Computed values

Compound; Space group; Method; Volume [Å³ per atom]
AlPt2Zn; I4/mmm; r²SCAN; 14.2